Computed values

zinc-blende ZnSe (F-43m), Ge on Zn's site, charge +2 | r²SCAN | Ge displacement from the ideal lattice site: 0.00 Å